1. wurtzite GaN [P63mc], Na atom occupying a Ga lattice site, net spin 2 μB at charge 0 and 1 μB at charge -1: hybrid DFT (HSE06) total mass-weighted distortion ΔQ (0/-1) 1.67 amu^½ Å, peak atomic displacement for the 0/-1 charge-state pair 0.11 angstrom
2. wurtzite AlN, Hg atom occupying an Al lattice site, net spin 1 μB at charge 0 and 0 μB at charge -1: DFT (r2SCAN) total mass-weighted distortion ΔQ (0/-1) 1.91 amu^½ Å, peak atomic displacement for the 0/-1 charge-state pair 0.12 angstrom